Calculated properties

PBE run on Tm2PdPt5B2 (P4mm) finished: density = 15.17 g/cm3, formation energy ΔEcp relative to the most competing phases = 18 meV per atom, N(EF) = 0.19 per eV per atom
r2SCAN run on NaCdF3 (Im-3) finished: density = 4.37 g/cm3, cohesive energy = 3.57 eV/atom
PBE run on Na2ZnH4 (I-42d) finished: density = 1.88 g/cm3, formation energy ΔEcp relative to the most competing phases = 10 meV per atom, cohesive energy = 1.91 eV/atom
r2SCAN run on LiCrGe2O6 (C2/c) finished: density = 4.73 g/cm3, cohesive energy = 5.04 eV/atom
r²SCAN+rVV10 run on TlTaS3 (P63mc) finished: density = 6.54 g/cm3, cohesive energy = 4.87 eV/atom, N(EF) = 0.03 per eV per atom
r²SCAN+U+rVV10 run on MnRuBr6 (P312) finished: density = 4.81 g/cm3, formation energy ΔEcp relative to the most competing phases = 6 meV per atom, N(EF) = 0.43 per eV per atom
PBE run on SrWO4 (I-42m) finished: density = 5.49 g/cm3, formation energy ΔEcp relative to the most competing phases = 83 meV per atom, cohesive energy = 6.35 eV/atom; vs experiment: SrWO4 (scheelite, I41/a): density 6.35 g/cm³ (calculated from X-ray cell)
PBE run on LaCrGe3 (P63/mmc) finished: density = 7.06 g/cm3, formation energy ΔEcp relative to the most competing phases = -6 meV per atom, cohesive energy = 4.36 eV/atom, N(EF) = 0.43 per eV per atom
r²SCAN+rVV10 run on Li2MgSnSe4 (Pmn21) finished: density = 3.87 g/cm3, formation energy ΔEcp relative to the most competing phases = -8 meV per atom, cohesive energy = 3.50 eV/atom; vs experiment: Li2MgSnSe4 (orthorhombic): density 3.867 g/cm³ (calculated from X-ray cell)
r²SCAN+rVV10 run on LuOBr (Pmmn) finished: density = 6.69 g/cm3, formation energy ΔEcp relative to the most competing phases = 51 meV per atom, cohesive energy = 6.11 eV/atom
PBE run on KCrI3 (Pnma) finished: density = 4.35 g/cm3, formation energy ΔEcp relative to the most competing phases = 91 meV per atom, cohesive energy = 2.53 eV/atom, N(EF) = 0.23 per eV per atom
PBE run on CsUO2(PO4) (P4/nmm) finished: density = 4.37 g/cm3, formation energy ΔEcp relative to the most competing phases = -40 meV per atom, cohesive energy = 5.95 eV/atom
r²SCAN+U run on Ni4TiGeO8 (F-43m) finished: density = 5.62 g/cm3, formation energy ΔEcp relative to the most competing phases = 2 meV per atom
r²SCAN+rVV10 run on Na2CoCl4 (Pnma) finished: density = 2.42 g/cm3, formation energy ΔEcp relative to the most competing phases = 20 meV per atom, cohesive energy = 3.45 eV/atom
r²SCAN+rVV10 run on KMn2Cd2As3 (R3m) finished: density = 5.16 g/cm3, formation energy ΔEcp relative to the most competing phases = 35 meV per atom, cohesive energy = 2.87 eV/atom
r2SCAN run on KNi2S3 (R-3m) finished: density = 3.45 g/cm3, formation energy ΔEcp relative to the most competing phases = 13 meV per atom, cohesive energy = 3.92 eV/atom